DFT-r2SCAN run on ZnAgIn2 (Fm-3m) finished: electronic density of states near the Fermi level (within about 0.2 eV) = 0.390 states/eV per atom, average Fermi velocity = 14.45 10⁵ m/s, C11 = 44.13 GPa, C12 = 61.71 GPa, C44 = -1.96 GPa
DFT-r2SCAN run on SiSn (P6_3mc) finished: Debye temperature (elastic) = 337.2 K